DFT results

r2SCAN+rVV10 run on t-Hf0.5Zr0.5O2:La (P42/nmc) with 6.25% La on the cation sublattice and 1.56% charge-compensating V_O on the O sublattice, coherent with the (111) plane of the polar phase at -2% biaxial strain, in its own most stable orientation, one SQS supercell (Hf15Zr15La2O63) (remark: the tetragonal cell is distorted, and is tetragonal only on average) finished: mean net Bader charge of La = 2.15 e, mean net Bader charge of Hf = 2.72 e, mean net Bader charge of Zr = 2.68 e, mean net Bader charge of O = -1.36 e
r2SCAN+rVV10 run on Pca21-phase Hf0.5Zr0.5O2 doped with 3.12% La and 3.12% Gd (cation-site basis) and containing 1.56% compensating O vacancies (O-site basis), zero external stress, random alloy modelled by one Hf15Zr15LaGdO63 SQS finished: mean net Bader charge of La = 2.12 e, mean net Bader charge of Hf = 2.73 e, mean net Bader charge of Zr = 2.68 e, mean net Bader charge of Gd = 2.21 e, mean net Bader charge of O = -1.36 e
r2SCAN+rVV10 run on antipolar orthorhombic (Pbca) HfO2 with La on 6.25% of the cation sites and Mo on 3.12% of the cation sites, stress-free, one quasi-random Hf29La2MoO64 cell finished: mean net Bader charge of La = 2.15 e, mean net Bader charge of Hf = 2.73 e, mean net Bader charge of Mo = 2.85 e, mean net Bader charge of O = -1.35 e
r2SCAN+rVV10 run on P42/nmc ZrO2 containing 12.5 cation% La, 6.25 cation% Ce and compensating vacancies on 3.12% of O sites, zero external stress, random alloy modelled by one Zr26La4Ce2O62 SQS (remark: the tetragonal cell is distorted, and is tetragonal only on average) finished: mean net Bader charge of La = 2.16 e, mean net Bader charge of Zr = 2.68 e, mean net Bader charge of Ce = 2.41 e, mean net Bader charge of O = -1.34 e
r2SCAN+rVV10 run on Hf0.5Zr0.5O2 (polar orthorhombic, No. 29) doped with La on 3.12% of cation sites and F on 1.56% of anion sites, zero external stress, random alloy modelled by one Zr16Hf15LaO63F SQS finished: mean net Bader charge of La = 2.17 e, mean net Bader charge of Hf = 2.73 e, mean net Bader charge of Zr = 2.69 e, mean net Bader charge of O = -1.36 e, mean net Bader charge of F = -0.81 e
r2SCAN+rVV10 run on monoclinic (P21/c) ZrO2 with La on 6.25% of the cation sites and compensating vacancies on 1.56% of the O sites, clamped to the polar phase's (111) plane at 0% biaxial strain, in its own lowest orientation, one quasi-random Zr30La2O63 cell (remark: the monoclinic phase is strongly distorted) finished: mean net Bader charge of La = 2.12 e, mean net Bader charge of Zr = 2.67 e, mean net Bader charge of O = -1.34 e
r2SCAN+rVV10 run on tetragonal (P42/nmc) ZrO2 with La on 6.25% of the cation sites and F on 3.12% of the anion sites, stress-free, one quasi-random Zr30La2O62F2 cell finished: mean net Bader charge of La = 2.16 e, mean net Bader charge of Zr = 2.69 e, mean net Bader charge of O = -1.35 e, mean net Bader charge of F = -0.80 e
r2SCAN+rVV10 run on monoclinic (P21/c) Hf0.5Zr0.5O2 with La on 6.25% of the cation sites, compensating vacancies on 1.56% of the O sites and uncompensated vacancies on 3.12% of the O sites, stress-free, one quasi-random Hf15Zr15La2O61 cell finished: mean net Bader charge of La = 2.04 e, mean net Bader charge of Hf = 2.66 e, mean net Bader charge of Zr = 2.58 e, mean net Bader charge of O = -1.36 e
r2SCAN+rVV10 run on tetragonal (P42/nmc) Hf0.5Zr0.5O2 with La on 6.25% of the cation sites, Si on 3.12% of the cation sites and compensating vacancies on 1.56% of the O sites, stress-free, one quasi-random Zr15Hf14La2SiO63 cell finished: mean net Bader charge of La = 2.16 e, mean net Bader charge of Hf = 2.73 e, mean net Bader charge of Zr = 2.69 e, mean net Bader charge of Si = 3.31 e, mean net Bader charge of O = -1.37 e
r2SCAN+rVV10 run on P42/nmc HfO2 containing 12.5 cation% La, 6.25 cation% Ti and compensating vacancies on 3.12% of O sites, zero external stress, random alloy modelled by one Hf26La4Ti2O62 SQS (remark: the tetragonal cell is distorted, and is tetragonal only on average) finished: mean net Bader charge of La = 2.15 e, mean net Bader charge of Hf = 2.72 e, mean net Bader charge of Ti = 2.33 e, mean net Bader charge of O = -1.36 e
r2SCAN+rVV10 run on polar orthorhombic (Pca21) HfO2 with La on 12.5% of the cation sites and compensating vacancies on 3.12% of the O sites, stress-free, one quasi-random Hf28La4O62 cell finished: mean net Bader charge of La = 2.15 e, mean net Bader charge of Hf = 2.72 e, mean net Bader charge of O = -1.37 e
r2SCAN+rVV10 run on antipolar orthorhombic ZrO2 (space group Pbca) in which lanthanum and silicon substitute for 6.25% and 3.12% of the cations, respectively, and 1.56% of the oxygen sites are left empty to compensate, zero external stress, random alloy modelled by one Zr29La2SiO63 SQS finished: mean net Bader charge of La = 2.15 e, mean net Bader charge of Zr = 2.68 e, mean net Bader charge of Si = 3.30 e, mean net Bader charge of O = -1.35 e
r2SCAN+rVV10 run on t-HfO2:La (P42/nmc) with 6.25% La on the cation sublattice and 1.56% charge-compensating V_O on the O sublattice, coherent with the (111) plane of the polar phase at +1% biaxial strain, in its own most stable orientation, one SQS supercell (Hf30La2O63) (remark: the tetragonal cell is distorted, and is tetragonal only on average) finished: mean net Bader charge of La = 2.16 e, mean net Bader charge of Hf = 2.73 e, mean net Bader charge of O = -1.37 e
r2SCAN+rVV10 run on ZrO2 (polar orthorhombic, No. 29) doped with La on 3.12% of cation sites and Cl on 1.56% of anion sites, zero external stress, random alloy modelled by one Zr31LaO63Cl SQS finished: mean net Bader charge of La = 2.16 e, mean net Bader charge of Zr = 2.68 e, mean net Bader charge of O = -1.34 e, mean net Bader charge of Cl = -0.69 e
r2SCAN+rVV10 run on P42/nmc ZrO2 containing 3.12 cation% La, 3.12 cation% Al and compensating vacancies on 1.56% of O sites, zero external stress, random alloy modelled by one Zr30LaAlO63 SQS finished: mean net Bader charge of La = 2.16 e, mean net Bader charge of Zr = 2.69 e, mean net Bader charge of Al = 2.58 e, mean net Bader charge of O = -1.36 e